Q: What does LDA give for Ga₂NP (P3m1)?
A: The D(E) averaged from about 0.2 eV below to about 0.2 eV above EF is 0.088 states/eV per atom.

Task: estimate the LDA result for PdNi3SiGe3 (Pm) (+2.4% uniaxial strain along [100]).
Answer: D(E) averaged from about 0.2 eV below to about 0.2 eV above EF 0.313 states/eV per atom and uniaxial stress (+ tensile, − compressive) 3.451 GPa

Q: What does PBEsol give for Ba2RuNbO6 (P4/mmm)?
A: The D(E) averaged from about 0.2 eV below to about 0.2 eV above EF is 0.315 states/eV per atom, the electron spin polarization in an energy window around EF is -18.45 % and the maximum local spin moment is 0.591 Bohr magnetons.

Task: estimate the PBE result for Ti₄HfCN₄ (R3m) (-2% uniaxial deformation along [11-20]).
Answer: D(E) averaged from about 0.2 eV below to about 0.2 eV above EF 0.382 states/eV per atom, energy relative to the unstrained structure 5.664 meV atom⁻¹ and uniaxial stress (+ tensile, − compressive) -8.912 GPa

Task: estimate the PBE result for stannite-type Cu₂CoSiS₄ (remark: not the ground state).
Answer: D(E) averaged from about 0.2 eV below to about 0.2 eV above EF 0.302 states/eV per atom, electron spin polarization in an energy window around EF -66.54 % and maximum local spin moment 2.122 Bohr magnetons

Q: What does r2SCAN+rVV10 give for 1T-titanium(IV) selenide?
A: The D(E) averaged from about 0.2 eV below to about 0.2 eV above EF is 0.196 states/eV per atom and the Fermi-surface average of vF is 3.397 10⁵ m/s.

Task: estimate the PBEsol result for VTiGe₂ (P-6m2).
Answer: D(E) averaged from about 0.2 eV below to about 0.2 eV above EF 0.639 states/eV per atom and Fermi-surface average of vF 4.086 10⁵ m/s

Task: estimate the r2SCAN result for Li2PdIn (F-43m) (on the lattice of Li2PdAl).
Answer: D(E) averaged from about 0.2 eV below to about 0.2 eV above EF 0.318 states/eV per atom and Fermi-surface average of vF 10.10 10⁵ m/s

Task: estimate the LDA result for Si₃CSn₂ (P3m1) (under 8 GPa pressure).
Answer: D(E) averaged from about 0.2 eV below to about 0.2 eV above EF 0.356 states/eV per atom

Q: What does r2SCAN give for TiMoS₂Te₂ (P-6m2)?
A: The D(E) averaged from about 0.2 eV below to about 0.2 eV above EF is 0.651 states/eV per atom.

Q: What does LDA give for HgPbF₆ (P4/mmm)?
A: The D(E) averaged from about 0.2 eV below to about 0.2 eV above EF is 0.116 states/eV per atom.

Task: estimate the PBE result for Pd3Y2AlI2 (I-4m2).
Answer: D(E) averaged from about 0.2 eV below to about 0.2 eV above EF 0.397 states/eV per atom